1. gallium(II) sulfide [#186]: PBE+D3 formation energy -0.73 eV/atom [experiment: GaS (P63/mmc): formation enthalpy -196 kJ/mol, or -1.02 eV/atom]
2. Al₃AsSb₂ [#44]: WC (remark: doubtful: it includes the strain energy of another functional's geometry) formation energy -0.22 eV/atom
3. ordered Cd₀.₅Hg₀.₅Se₀.₅Te₀.₅ [#160]: LDA (remark: doubtful: it includes the strain energy of another functional's geometry) formation energy -0.26 eV/atom
4. In4Se3S [P-3m1], P-3m1 order with 0% unlike pairs: r²SCAN (remark: doubtful: it includes the strain energy of another functional's geometry) formation energy -0.68 eV/atom
5. SrCdAsI [Pmm2]: SevenNet-l3i5+D3(BJ) (machine-learned potential) (remark: doubtful: it relaxed to a cell whose proportions differ from the given one's by over 8%) formation energy -0.76 eV/atom
6. LiNi2Si [P63/mmc]: PBEsol formation energy -0.35 eV/atom
7. Bi₂CoNiO₆ [#99]: PBE (remark: doubtful: it includes the strain energy of another functional's geometry) formation energy -1.03 eV/atom
8. YNbB4 [Pmmm]: PBE (remark: doubtful: it includes the strain energy of another functional's geometry) formation energy -0.71 eV/atom
9. W₃Mo₄ [#166]: r²SCAN formation energy 0.43 eV/atom
10. chalcopyrite copper aluminum ditelluride: r²SCAN (remark: doubtful: it includes the strain energy of another functional's geometry) formation energy -0.43 eV/atom
11. HfSSe, two-dimensional structure: r²SCAN formation energy -1.68 eV/atom
12. Ti₄Co₅Ni [#123]: PBE (remark: doubtful: it includes the strain energy of another functional's geometry) formation energy -0.29 eV/atom